Q: What does PET-OMAD-S (machine-learned potential) give for a neutral Mo-on-Ta antisite in Mo2TaN3 [Pmm2] (pure-element reservoirs, 24-atom supercell)?
A: The formation enthalpy is 1.7 eV.

Q: What does LDA give for a neutral Se-site vacancy (site 1 of 7) in Mo4SSe7 [P3m1] (pure-element reservoirs, 36-atom supercell) (remark: doubtful: it includes the strain energy of another functional's geometry)?
A: The formation enthalpy is 3.4 eV.

Q: What does PET-OMAD-S (machine-learned potential) give for a neutral Si-site vacancy (site 7 of 7) in Si7C3 [Cm] (Si-rich case, periodic cell with 30 atoms)?
A: The formation enthalpy is -0.5 eV.

Task: estimate the r2SCAN result for a neutral native Al interstitial in Al3NiPd [P3m1] (pure-element reservoirs, 30-atom supercell) (remark: doubtful: it includes the strain energy of another functional's geometry).
Answer: formation enthalpy 0.5 eV

Q: What does RPBE give for a neutral Cu interstitial in Li16Nb2N8O [R-3] (27-atom cell, from the pure elements) (remark: doubtful: it includes the strain energy of another functional's geometry)?
A: The formation enthalpy is 4.2 eV.

Task: estimate the MACE-MPA-0+D3(BJ) (machine-learned potential) result for a neutral In-site vacancy in beta-indium monoselenide [P6_3/mmc] (Se-rich case, periodic cell with 32 atoms).
Answer: formation enthalpy 1.2 eV

Task: estimate the LDA result for a neutral Zn-on-Ga antisite in spinel ZnGa2O4 [Fd-3m] (28-atom cell, from the pure elements) (remark: doubtful: it includes the strain energy of another functional's geometry).
Answer: formation enthalpy 2.9 eV

Task: estimate the SevenNet-l3i5 (machine-learned potential) result for a neutral native Ag interstitial in AlAg [R-3m] (Ag-rich case, periodic cell with 32 atoms).
Answer: formation enthalpy 2.0 eV

Q: What does SevenNet-l3i5+D3(BJ) (machine-learned potential) give for a neutral Ge-on-Zr antisite (site 2 of 2) in Zr2GeSiO8 [I-4] (24-atom cell, from the pure elements)?
A: The formation enthalpy is 8.0 eV.

Task: estimate the MACE-MPA-0+D3(BJ) (machine-learned potential) result for a neutral Sb-on-Te antisite (site 4 of 6) in BiSb3Te6 [P1] (pure-element reservoirs, 30-atom supercell).
Answer: formation enthalpy 0.5 eV

Q: What does revPBE+D3 give for a neutral Al-on-As antisite (site 1 of 3) in Al3PAs2 [C222] (24-atom cell, from the pure elements) (remark: doubtful: it includes the strain energy of another functional's geometry)?
A: The formation enthalpy is 3.6 eV.

Task: estimate the MACE-MPA-0 (machine-learned potential) result for a neutral Mo-on-Se antisite (next to 3 W) in MoWSe4 [P-6m2] (pure-element reservoirs, 24-atom supercell) (remark: doubtful: it includes the strain energy of another functional's geometry).
Answer: formation enthalpy 4.1 eV

Q: What does PBEsol give for a neutral O-site vacancy (site 1 of 4) in NbTaY2O8 [C2] (pure-element reservoirs, 24-atom supercell)?
A: The formation enthalpy is 5.9 eV.

Q: What does MACE-MPA-0 (machine-learned potential) give for a neutral native Al interstitial in AlIn5As6 [P3m1] (pure-element reservoirs, 36-atom supercell)?
A: The formation enthalpy is 2.0 eV.

Q: What does r2SCAN give for a neutral As-on-P antisite (site 3 of 3) in Al5GaP3As3 [P3m1] (pure-element reservoirs, 48-atom supercell)?
A: The formation enthalpy is 0.2 eV.

Q: What does LDA give for a neutral Si vacancy in fluorite-type CoSi2 [Fm-3m] (48-atom cell, Co-rich) (remark: doubtful)?
A: The formation enthalpy is 1.8 eV.

Task: estimate the r2SCAN result for a neutral O interstitial in C15 NaPt2 [Fd-3m] (24-atom cell, Pt-rich).
Answer: formation enthalpy 0.5 eV

Q: What does LDA give for a neutral Se-on-S antisite in Ge2SSe [Pmn2_1] (pure-element reservoirs, 32-atom supercell) (remark: doubtful: it includes the strain energy of another functional's geometry)?
A: The formation enthalpy is 0.2 eV.

Q: What does PET-OMat-S+D3(BJ) (machine-learned potential) give for a neutral Co-site vacancy in half-Heusler BiCoZr (pure-element reservoirs, 48-atom supercell)?
A: The formation enthalpy is 1.5 eV.

Task: estimate the PBE result for a neutral Al-site vacancy in AlGaO3 [R32] (pure-element reservoirs, 40-atom supercell).
Answer: formation enthalpy 11.6 eV

Q: What does r2SCAN give for a neutral O-site vacancy in thorium oxyselenide [P4/nmm] (pure-element reservoirs, 24-atom supercell)?
A: The formation enthalpy is 6.4 eV.

Q: What does r²SCAN+rVV10 give for a neutral Hf-site vacancy in TiHfTe4 [P-3m1] (pure-element reservoirs, 24-atom supercell)?
A: The formation enthalpy is 4.9 eV.

Task: estimate the PBEsol result for a neutral Si-site vacancy in Ti2CSi [Pmm2] (biaxially strained by +0.8% in the (001) plane (ordered-cell indices), supercell of 32 atoms, chemical potentials of the pure elements).
Answer: formation enthalpy 2.1 eV

Task: estimate the r2SCAN result for a neutral Cs-on-Rb antisite in Cs2RbAgF6 [Fm-3m] (40-atom cell, from the pure elements) (remark: doubtful: it includes the strain energy of another functional's geometry).
Answer: formation enthalpy 0.3 eV